* t-phase (P42/nmc) HfO2 with Gd and Ti dopants on 12.5% and 6.25% of the cation sites and compensating vacancies on 3.12% of the O sublattice, σ = 0, single SQS configuration, Hf26Gd4Ti2O62: HSE06 on r²SCAN+rVV10 geometries (remark: not checked against measurements; the tetragonal cell is distorted, and is tetragonal only on average; nearer to cubic than to tetragonal; 4f levels left out) calculated band gap (counting any defect levels) 4.71 eV
* gas-phase electron-impact dissociative ionization SiCl2(PH3) + e⁻ → PH3⁺ + SiCl2 + 2e⁻: PBE0-D3(BJ)//ωB97X-D3(BJ) (remark: not checked against measurements) thermochemical threshold energy at 0 K 10.19 eV
* CH3CH(CH3)NH on Al/Ni-terminated NiAl(110): rev-vdW-DF2 shortest bond from adsorbate N to surface Al 1.93 Å, shortest bond from adsorbate N to surface Ni 2.05 Å, longest C-C bond length within the adsorbate 1.53 Å, C-N bond length within the adsorbate 1.49 Å
* C (carbon) [Fd-3m, cubic], Cl at a substitutional site, q = +1, no scattering by free electrons or holes: PBEsol (partly with r²SCAN force constants) + T-matrix and Boltzmann transport (remark: the same calculation in r2SCAN missed its lab check on dopants that give free carriers; rough, as it's largely extrapolated to long waves; from a small supercell, whose images affect the defect strongly; the force constants are rough) lattice thermal conductivity at 300 K (1e21 defects/cm³) 143 W/(m K)
* CoSi2 (cobalt disilicide) [Fm-3m, cubic], free-standing 1.24 nm thick (100) film, 9-atomic-layer slab, Si termination on both surfaces, 300 K, current ∥ [001]: RPBE on rescaled r²SCAN geometries (remark: not checked against measurements) ballistic conductance per width (Fermi level shifted by -0.2 eV) 15.0 G₀/nm, ballistic conductance per width (Fermi level shifted by -0.1 eV) 15.4 G₀/nm, ballistic conductance per width (Fermi level shifted by +0.1 eV) 13.9 G₀/nm, ballistic conductance per width (Fermi level shifted by +0.2 eV) 12.3 G₀/nm
* decomposition of adsorbed CHCHCHCCH to adsorbed CHCHCHC and adsorbed CH on Co/Si-terminated CoSi(100): rev-vdW-DF2 C-C distance in the transition state (breaking bond) 2.10 Å, magnitude of the transition state's imaginary frequency (rigid slab) 248 cm-1, net Bader charge on the adsorbate in the transition state -2.52 e, zero-point correction to the forward barrier -0.08 eV
* R-stacked bilayer BN switching from Ab Bc to Ab Ca stacking by interlayer sliding, out-of-plane pressure of 0.5 GPa, stacking labeled bottom to top, anions in uppercase: rev-vdW-DF2 (remark: not checked against measurements) lattice constant (fixed at the lone layer's) 2.509 Å, change in the electrostatic potential step (vacuum above minus below) -299.4 mV, switchable 2D polarization (half the magnitude of the change in the vertical dipole per area) 1.325 pC/m, 2D elastic constant C11 of one layer 290.0 N/m, 2D elastic constant C12 of one layer 63.8 N/m
* tetragonal (P42/nmc) ZrO2 co-doped with 3.12 at.% Ga and 3.12 at.% Ta (cation basis), σ = 0, single SQS configuration, Zr30GaTaO64: r²SCAN+rVV10 density 6.214 g/cm³, effective polar phonon frequency 199 cm-1
* SiH3F(ads) → SiH2F(ads) + H(ads) on Si-terminated tetragonal WSi2(112): RPBE//rev-vdW-DF2 activation barrier from the adsorbed reactant 0.36 eV, energy of the transition state relative to the gas-phase reactant 0.45 eV
* conversion of adsorbed RhCl(PF3)2 and adsorbed AlCl3 into adsorbed Rh(PF3)2 and adsorbed AlCl4 on Al/Rh-terminated RhAl(110): harmonic transition-state theory on optB88-vdW//rev-vdW-DF2 (remark: the same calculation in rev-vdW-DF2 missed its lab check on barriers; only an estimate, as no saddle converged; further bonds break past the saddle) log10 of the forward rate constant in s⁻¹ (200 °C, per site at unit coverages) 3.7, log10 of the forward rate constant in s⁻¹ (300 °C, per site at unit coverages) 5.2, log10 of the forward rate constant in s⁻¹ (400 °C, per site at unit coverages) 6.2, log10 of the backward rate constant in s⁻¹ (300 °C, per site at unit coverages) 1.0
* Sn-substituted anatase TiO2 (1 Sn on Ti sites per 8 formula units), space group P-42m, zero stress, ideal anatase axes with a ≤ b: PBEsol (remark: not checked against measurements) lattice constant a 3.787 Å, lattice constant b 3.787 Å, lattice constant c 9.752 Å, volume per formula unit 34.97 Å³
* HCOOH adsorbed on hydroxylated monoclinic HfO2(-111), with 2.3 terminal OH and 2.3 bridging OH per nm², coverage 0.76 per nm², intact: rev-vdW-DF2//r²SCAN+rVV10 (remark: not checked against measurements; at best metastable, as a reacted form is lower in r2SCAN+rVV10) adsorption energy (negative if bound) -1.26 eV
* Mo [Im-3m], free-standing 0.67 nm thick (110) film, 3 atomic layers, with 7.1 H atoms/nm² adsorbed in an ordered layer on the top face: PBEsol on rescaled r²SCAN geometries (remark: not checked against measurements) adsorption energy per H atom (against ½ H2, negative if bound, without zero-point energy) -0.96 eV
* a-InGaZnO (In:Ga:Zn = 2:3:1), O atom (bonded to 1 In and 2 Ga; 2.62 Å from the defect) at interstitial H (charge -1; as a hydroxyl; nearest metals Zn at 2.5 Å, Ga at 2.6 Å, In at 2.8 Å, In at 2.9 Å and In at 3.0 Å): r2SCAN (remark: such values missed their lab check; a learned potential made the glass; metals trap two of the electrons, and in HSE06 such forms are almost never as stable as charge +1; includes a lasting rearrangement of the glass) quadrupole coupling C_Q of ¹⁷O 4.90 MHz, field-gradient asymmetry η 0.41
* gaseous Sn(vinyl)4⁺, doublet, cation of: tetravinyltin: ωB97X-D3(BJ) zero-point energy 4.539 eV
* an O vacancy holding one H in amorphous InGaZnO4 of low density (5.24 g/cm³), charge -1, with H bonded to Zn at 1.59 Å, Zn at 1.65 Å, and 2.55 Å from the nearest O: r2SCAN (remark: a learned potential made the glass; this method's wavenumbers just missed their lab check) highest harmonic wavenumber of H 1756 cm-1, Bader charge of H -0.42 e